Crystal	Symmetry	Case	Functional	Remark	Total magnetic moment per atom [Bohr magnetons per atom]	experimental value
rhombohedral KRuF6	R-3, No. 148	-	HISS	-	0.4	-
2H-VS2	-	-	BEEF-vdW	-	0.3	-
B2 MnPd	Pm-3m	+5.4% shear strain between [110] and [001]	HSE03	not the ground state	2.4	-
MnZrO3	R-3	-	optB88-vdW	-	0.0	-
D022-Mn3Ga	-	+1% [001] uniaxial strain	LDA	-	0.5	unstrained Mn3Ga (D0_22, I4/mmm): saturation moment per atom 0.1 μB
V2MnIr2Ru	I4mm	-	WC	-	0.6	-
Ni2AuCu	Cmmm	-	LAK	-	0.3	-
Sc2CoPd	P4/mmm	-	optB88-vdW	-	0.1	-
Ni2Ta4S7O5	Amm2	-	r²SCAN+rVV10	-	0.1	-
trigonal Ba3Fe2PbO9	P-3m1, No. 164	-	r²SCAN+rVV10	not the ground state	0.5	-
tetragonal Ca2NiN2	I4/mmm, No. 139	-	AK13	-	0.0	-
orthorhombic WRuCoPd	Pmmm, No. 47	-	r²SCAN	-	0.3	-
trigonal MnV3Se8	P-3m1, No. 164	-	rVV10	-	0.5	-
orthorhombic CrCu3Te2Se2	Cmm2, No. 35	-	r²SCAN	-	0.1	-
Fe2Pd4CuPt	Cmmm	at 4 GPa	GGA-PBEsol	-	0.9	-
D019 WCo3	-	-2% [0001] uniaxial strain	LDA+SOC	-	0.1	-